Simulation summary

zirconium nitride (Fm-3m, no. 225), O_{i} diffusion / RPBE + harmonic transition-state theory on rescaled r²SCAN geometries and vibrations (remark: not checked against measurements; most of the impurity would be trapped at vacancies, so a measured diffusivity would be lower) / log₁₀[D(100 °C)/(m² s⁻¹)] -34.6 / log₁₀[D(400 °C)/(m² s⁻¹)] -21.7 / log₁₀[D(800 °C)/(m² s⁻¹)] -15.8 / activation energy for diffusion from the Arrhenius slope at 400 °C 2.14 eV / log₁₀ of the diffusivity prefactor in m²/s at 400 °C -5.7
Ti2AlN (P63/mmc, no. 194), F_{i} diffusion, along [001], the slowest diffusion direction / RPBE + harmonic transition-state theory on rescaled r²SCAN geometries and vibrations (remark: not checked against measurements; one saddle of the network is mostly a move of host atoms, with an assumed prefactor) / log₁₀[D(100 °C)/(m² s⁻¹)] -71.6 / log₁₀[D(400 °C)/(m² s⁻¹)] -42.0 / log₁₀[D(800 °C)/(m² s⁻¹)] -28.3 / activation energy for diffusion from the Arrhenius slope at 400 °C 4.91 eV / log₁₀ of the diffusivity prefactor in m²/s at 400 °C -5.2